Calculated properties

Compound & Symmetry & Theory & Remark & Energy of mixing from Pb3Mg2Sn3S8 and Pb3Zn2Sn3S8 in the Cm structure [meV/atom] \\
\hline
Pb3MgZnSn3S8 & Cm, No. 8 & PET-MAD-S 1.6 (machine-learned potential) & doubtful: the cell and its end members may not have kept one structure & 25.95 \\